Calculated properties

ZnMoB4 (space group Immm) | HSE | calculated band gap: 0.00 eV
RhRu2YB2 (space group Cmmm) | HSE | calculated band gap: 0.00 eV